At the HSE06 level, a vacancy of N in Si2N2O [Cmc21] (charge 0, spin 1/2, about C1 symmetry, nucleus: O with 2 Si at 1.62 to 1.63 Å, 1.62 Å from the atom with the most spin) (remark: a lower, rearranged state exists; the state is in doubt) shows an isotropic hyperfine interaction with the oxygen-17 nucleus of -45.3 MHz, an axial component of the ¹⁷O hyperfine tensor, (A∥ − A_iso)/2 of -10.3 MHz, an eQV_zz/h at the ¹⁷O nucleus of -4.97 MHz, a η of 0.28, a N↑ − N↓ in the atom's Voronoi cell of 0.064 electrons and a N_s↑ − N_s↓ in the atom's PAW sphere of 0.005 electrons.
According to r²SCAN ΔSCF on r²SCAN+rVV10 geometries, a Co atom (bonded to 7 C, and to 2 Al of the surface) of intact adsorbed CoCp(CO)2 on pristine RuAl (110) facet (θ = 1.00 nm⁻²) (remark: not checked against measurements; less sure for a transition metal in a compound) has a core-level Co 2p3/2 binding-energy shift (relative to Co bonded to 7 C in gaseous CoCp(CO)2, after adding the adsorbate-free surface's work function) of -2.70 eV, an initial-state part of the Co 2p3/2 shift (relative to Co bonded to 7 C in gaseous CoCp(CO)2, after adding the adsorbate-free surface's work function) of 0.46 eV and a final-state (screening) part of the Co 2p3/2 shift (relative to Co bonded to 7 C in gaseous CoCp(CO)2, after adding the adsorbate-free surface's work function) of -3.16 eV.
According to r2SCAN, Si-doped Pbcn HfO2 (3.12 cat.% Si) (zero stress, one Hf31SiO64 special quasirandom structure (SQS)) (remark: not checked against measurements) has an energy relative to the polar o-phase (Pca2_1) of 4.8 meV per formula unit.
At the r²SCAN-D4//ωB97X-D3(BJ) level, the gas-phase dissociative ionization e⁻ + tBu-dad → (CH3)3CNCHCHN⁺ (as loosely held pieces) + tBu + 2 e⁻ (parent molecule: 1,4-di-tert-butyl-1,4-diazabutadiene) shows an E_th (thermochemical, 0 K) of 9.09 eV.
According to PBEsol, LaNiIn [P-62m] (r2SCAN-optimized geometry) has an areal ballistic conductance for transport normal to the (0001) plane of 0.562 ×10¹⁵ S/m², an areal ballistic conductance for transport normal to the (10-10) plane of 0.368 ×10¹⁵ S/m², an areal ballistic conductance for transport normal to the (11-20) plane of 0.369 ×10¹⁵ S/m² and an areal ballistic conductance for transport normal to the (10-11) plane of 0.529 ×10¹⁵ S/m².
At the LC-ωPBE-D3(BJ)/SMD//B3LYP-D4 level, the Si(NHSiH3)2(OH)-NHSiH3 + HF reaction in water (Si–N bond breaking, silicon nitride cluster model) (with 3 extra explicit water molecules and 1 M etchant, via an associative route) (remark: this method missed its lab check) shows a ΔG_RC relative to isolated reactants (T = 25 °C) of 29.0 kJ mol⁻¹, a free energy of the Si–F bond-forming transition state TS1 relative to the isolated reactants at 25 °C of 49.1 kJ mol⁻¹, a free energy of intermediate 1 (adduct) at 25 °C with respect to the separated reactants of -1.6 kJ mol⁻¹, a second-intermediate free energy referenced to the free reactants (adduct, 25 °C) of 1.0 kJ mol⁻¹, a Gibbs energy at 25 °C of the second transition state, where the silicon–nitrogen bond breaks, referenced to infinitely separated reactants of 13.3 kJ mol⁻¹ and a free energy of the product complex with respect to the isolated reactants at 25 °C of -18.6 kJ mol⁻¹.
According to RPBE//rev-vdW-DF2, Al3Ti (213) [I4/mmm] (outer planes as cut: Ti/Al/Al/Al at depths of 0.0/0.4/0.7/1.1 Å, axes: 3.8 × 3.8 × 8.6 Å) (remark: not checked against measurements) has a surface formation energy (at mid-range chemical potentials) of 1.9 J/m^2.
According to r²SCAN-D4//ωB97X-D3(BJ), gaseous PdH(acac) (name: (acetylacetonato)hydridopalladium) (remark: not checked against measurements) has an IE_v of 8.28 eV, an IP_ad (cation rearranges during geometry optimization) of 7.01 eV, a vertical electron affinity of 1.28 eV, an electron affinity E(optimized neutral) − E(optimized anion) of 1.60 eV and a VDE (anion) of 2.19 eV.
At the rev-vdW-DF2 level, the reaction HCOOH* → HCO* + OH* on Ru(0001) precovered with 1.9 (Cp) per nm² (slab area 1.59 × 10⁻¹⁴ cm² per cell) (remark: this method missed its lab check on clean surfaces' barriers; a reactant or product has no intact minimum; the clean surface's cell may differ in width) shows a difference in gas-referenced transition-state energy between the covered and clean surfaces (covered − clean) of -0.13 eV.
At the LDA level, rock salt GaN with Sc on 50% of the cation sites (stress-free, one quasi-random Ga24Sc24N48 cell) (remark: the same calculation in r2SCAN+rVV10 missed its lab check) shows a ΔE vs. wurtzite (B4) of 32.8 meV per formula unit.
According to r2SCAN, H at an interstitial site in a-Ga2O3 (q = +1, H attached to an O that binds Ga at 1.88 Å and 1.96 Å, with the second-nearest O 1.86 Å from H) (remark: a learned potential made the glass; this method's wavenumbers just missed their lab check) has a calculated harmonic O-H stretch frequency of 3391 1/cm, an oxygen–hydrogen bond length of 0.982 Å and a Bader charge on H of 0.63 e.
At the ωB97M-V//ωB97X-D3(BJ) level, gaseous AlF (name: aluminium monofluoride) shows a proportion of Al 3s character in the vertically ionised molecular orbital of 78 %, a proportion of F 2p character in the vertically ionised molecular orbital of 10 %, a proportion of Al 3p character in the vertically ionised molecular orbital of 8 % and a root-mean-square radius of the orbital emptied on vertical ionisation of 1.6 Å.
At the ωB97M-V//ωB97X-D3(BJ) level, the oxidative addition Ir(acac)(cod)(g) + H2(g) → IrH2(acac)(cod)(g) (acac: acetylacetonate, cod: 1,5-cyclooctadiene) (remark: this method missed its lab check on transition metals' reaction enthalpies) shows a H(products) − H(reactants) at 298 K of -5.6 kJ mol⁻¹, a reaction Gibbs free energy (T = 100 °C, p = 1 bar) of 37.4 kJ mol⁻¹, a reaction Gibbs free energy (T = 200 °C, p = 1 bar) of 49.5 kJ mol⁻¹, a reaction Gibbs free energy (T = 300 °C, p = 1 bar) of 61.9 kJ mol⁻¹ and a reaction Gibbs free energy (T = 400 °C, p = 1 bar) of 74.3 kJ mol⁻¹.
At the rev-vdW-DF2 level, the reaction CO* → C* + O* on Mo/Si-terminated tetragonal MoSi2(110) (remark: this method missed its lab check; a much lower path may exist) shows an E_TS − E_IS, with the adsorbed reactant as initial state of 1.70 eV and an energy of the activated complex relative to the reactant in the gas phase of -0.33 eV.
At the binary-encounter-Bethe (BEB) theory on Hartree-Fock orbitals with an ωB97M-V threshold level, gaseous Ge(OH)3 (name: trihydroxogermanium) (remark: not checked against measurements) shows a total ionization cross section at an incident electron energy of 10 eV of 0.0863 Å², a total ionization cross section at an incident electron energy of 12 eV of 0.251 Å², a total ionization cross section at an incident electron energy of 15 eV of 0.615 Å², a total ionization cross section at an incident electron energy of 20 eV of 2.05 Å², a total ionization cross section at an incident electron energy of 30 eV of 4.59 Å² and a total ionization cross section at an incident electron energy of 50 eV of 6.98 Å².
According to HSE06, vacancy–hydrogen complex with two H in one V_O in low-density amorphous InGaZnO4 (5.24 g/cm³) (remark: a learned potential made the glass; not checked against measurements) has a standard deviation over vacancy sites of the energy change per H on trapping H from H2 gas, charge 0 for the empty and 0 for the filled vacancy, Fermi level at the conduction band minimum (CBM) of 0.20 eV and a standard deviation over vacancy sites of the energy change per H on trapping H from H2 gas, charge +2 for the empty and 0 for the filled vacancy, Fermi level at the conduction band minimum (CBM) of 0.27 eV.
At the ωB97M-V//ωB97X-D3(BJ) level, the gas-phase dissociation AsCl2(NEtMe)⁺ → AsCl2⁺ + NEtMe (remark: not checked against measurements; the ion is at best metastable) shows a D(0 K) of 2.82 eV.
At the HSE06 level, the Fe interstitial in diamond (C) (charge q = 0, 2S = 2) (remark: from a small supercell, whose images affect the defect strongly) shows a nearest-neighbor Fe–C distance of 1.71 Å, a Fe–C stretching force constant for the nearest C atom of 31.2 eV/Å², an interatomic distance r(Fe–C) to the 2nd through 3rd closest C atoms of 1.76 Å, a Fe–C stretching force constant for the 2nd to 3rd nearest C atoms of 25.0 eV/Å², a separation between iron and its 4th closest neighboring carbon atom of 1.81 Å and a Fe–C stretching force constant for the 4th nearest C atom of 19.5 eV/Å².
According to rev-vdW-DF2, C2H6* dissociation to C2H5* + H* at the (211) surface of iridium (remark: not checked against measurements) has a reaction energy at infinite separation of the adsorbed species of -0.81 eV.
According to r2SCAN, a free-standing 0.8 nm thick (100) film of CuAl2 [I4/mcm] (8-layer slab, Al-terminated on both sides, outermost Al–Al interlayer spacing 1.09 Å before relaxation, ordered F adlayer on the top surface at 3.5 atoms/nm², transport along [001] at 300 K) (remark: not checked against measurements) has a ballistic Landauer conductance per width of 7.70 G₀/nm, a ballistic conductance per unit area of 0.746 ×10¹⁵ S/m², a ballistic conductance per unit area relative to bulk of 0.669, an electrical conductivity normalized to the bulk value for the same constant relaxation time of 0.517 and a ballistic conductance relative to the clean film along the same crystal direction of 0.940.
At the HSE06 level, a substitutional Ba impurity in diamond-cubic Ge shows a r_min(Ba–Ge), charge state q = 0 of 2.86 Å, an off-center displacement of Ba (charge state 0) of 1.39 Å, a r_min(Ba–Ge), charge state q = -1 of 3.12 Å, an off-center displacement of Ba (charge state -1) of 1.38 Å, a r_min(Ba–Ge), charge state q = -2 of 3.13 Å and an off-center displacement of Ba (charge state -2) of 1.38 Å.
At the r2SCAN level, S-for-Ni substitution at the (101) twin interface in MnP-type NiSi (on the most open Ni site of the GB, 1 solute/1.01 nm²) (remark: not checked against measurements; the solute relaxes over 1 Å off that site) shows a ΔE_seg from a substitutional site in bulk NiSi (negative = attractive) of -1.81 eV.
According to B2GP-PLYP-D3(BJ)//ωB97X-D3(BJ), the reaction TaO2(OH)(g) + e⁻ → TaO(OH)⁺(g) + O(g) + 2e⁻ (remark: not checked against measurements) has an E_th (thermochemical, 0 K) of 14.24 eV.
At the r2SCAN level, F_O in amorphous In-Zn oxide (In:Zn = 1:2) (charge -1, as a fluoride ion, with two electrons trapped near it, with F bonded to Zn at 1.95 Å, Zn at 2.07 Å, In at 2.21 Å, Zn at 2.44 Å) (remark: a learned potential made the glass; in a larger cell the conduction band may take its electrons) shows a highest local vibrational mode frequency of the defect (harmonic, frozen host) of 462 1/cm and an AIM charge q(F) of that atom of -0.81 e.
At the rev-vdW-DF2 level, Al(CH3) overlayer on Cu(111) (slab area 0.9 × 10⁻¹⁴ cm² per cell) (remark: not checked against measurements) shows an E_f per adsorbate at 1.1 nm⁻² (average, referenced to Al(s), CH4(g) and H2(g)) of -0.11 eV, an E_f per adsorbate at 4.4 nm⁻² (average, referenced to Al(s), CH4(g) and H2(g)) of -0.16 eV, an E_f per adsorbate at 6.7 nm⁻² (average, referenced to Al(s), CH4(g) and H2(g)) of -0.18 eV, an E_f per adsorbate at 7.8 nm⁻² (average, referenced to Al(s), CH4(g) and H2(g)) of -0.14 eV, an E_f per adsorbate at 8.9 nm⁻² (average, referenced to Al(s), CH4(g) and H2(g)) of 0.00 eV and an E_f per adsorbate at 10.0 nm⁻² (average, referenced to Al(s), CH4(g) and H2(g)) of 0.08 eV.
According to r2SCAN, Zn/Zr co-substituted wurtzite AlN with cation-site fractions of 16.7% Zn and 16.7% Zr (zero stress, one Al32Zn8Zr8N48 special quasirandom structure (SQS)) has a static k value perpendicular to the c-axis at fixed strain of 10.10 and a static dielectric tensor component ε_33 at fixed strain of 13.90.
At the HSE06 level, a F–F defect pair (F_{O}–F_{O}) in α-quartz SiO2 (charge +1, spin 1/2, about C1 symmetry, nucleus: F with 2 Si at 1.68 to 1.86 Å, part of the defect, 4.56 Å from the atom with the most spin) (remark: this charge is never the stable one; in a test radical the isotropic part was over 25% off the all-electron value) shows a principal fluorine-19 hyperfine coupling closest to zero of 11.5 MHz, a ¹⁹F principal hyperfine coupling constant (intermediate in magnitude) of 11.9 MHz, a largest-magnitude ¹⁹F HFC tensor principal component of 18.5 MHz and a core-polarisation correction to a_iso(¹⁹F) of 0.01 MHz.
At the ωB97M-V//r²SCAN+rVV10 level, the reaction HfCp2Cl2 → Hf(C5H5)2Cl* + Cl* (HfCp2Cl2 = dichlorobis(cyclopentadienyl)hafnium) on amorphous HfO2 with 6.7 OH per nm² (1.19 nm² cell) (remark: not checked against measurements; one patch of a glass that a learned potential made) shows a reaction energy from the separated reactants to the adsorbed products of -1.56 eV.
According to r2SCAN, an In atom (neighbours O at 2.10, 2.13, 2.13, 2.16 and 2.27 Å; nearest metal Ga at 3.26 Å; 5.17 Å from the defect) at an O vacancy (charge +1; the missing O was bonded to 1 Ga and 2 Zn; nearest metals Zn at 1.6 Å, Ga at 2.0 Å, Zn at 2.2 Å, Ga at 3.2 Å and In at 3.6 Å) in amorphous In-Ga-Zn-O (In:Ga:Zn = 1:4:1) (remark: a learned potential made the glass; this form is never the stable one in HSE06) has a N_s↑ − N_s↓ in the atom's PAW sphere of 0.002 electrons, a l = 1 projected spin population in the atom's PAW augmentation sphere of 0.002 electrons and an on-site d spin population (PAW sphere) of 0.001 electrons.
At the r²SCAN+rVV10 level, the reaction [C5H7O2]* + Mo(PhEt)2 → [C5H7O2]Mo(PhEt)* + PhEt (Mo(PhEt)2 = bis(ethylbenzene)molybdenum) at a full inhibitor layer of acetylacetone (enol) (bound by Hacac → C5H7O2* + ½ H2; 3.3 per nm²), less one molecule per cell, on bare Mo(110) (1.54 nm² cell) (remark: not checked against measurements; from a constrained structure, not a true saddle) shows an apparent activation energy relative to the separated reactants of 1.18 eV and an activation barrier from the adsorbed state of 2.12 eV.
At the DLPNO-CCSD(T)/CBS//B3LYP-D4 plus ωB97M-V/SMD solvation level, Si–N bond cleavage in Si(NH2)2F-NH2 (silicon nitride cluster model) via acid hydrolysis with aqueous H3O⁺ (with 3 extra explicit water molecules and 1 M etchant, via an associative route) (remark: this method missed its lab check) shows a ΔG of the fifth intermediate (adduct) vs. separated reactants at 25 °C of -47.4 kJ mol⁻¹, a relative Gibbs free energy of TS5 (3 H transfers, 25 °C, separated reactants = 0) of -31.2 kJ mol⁻¹, a Gibbs free energy of intermediate 6 (adduct) relative to the separated reactants at 25 °C of -125.7 kJ mol⁻¹, a relative free energy of TS6 (Si-N scission, 25 °C, isolated reactants = 0) of -88.3 kJ mol⁻¹ and a free energy of the product complex with respect to the isolated reactants at 25 °C of -126.0 kJ mol⁻¹.
According to HSE06 ΔSCF on r²SCAN geometries, an O atom (neighbours Ga at 1.86 Å (which has 4 O), Zn at 1.96 Å (3 O), Zn at 2.08 Å (4 O), In at 2.16 Å (5 O); 2.44 Å from the defect) at an O vacancy holding two H (charge 0; as two H on metals; the missing O was bonded to 2 In and 2 Zn; nearest metals Zn at 1.9 Å, In at 2.2 Å, Zn at 2.5 Å, In at 2.5 Å and Zn at 3.0 Å) in amorphous In-Ga-Zn-O (In:Ga:Zn = 3:1:1) (remark: not checked against measurements; a learned potential made the glass) has an O 1s chemical shift in binding energy, referenced to the average of all O sites in the defect-free film of 0.85 eV.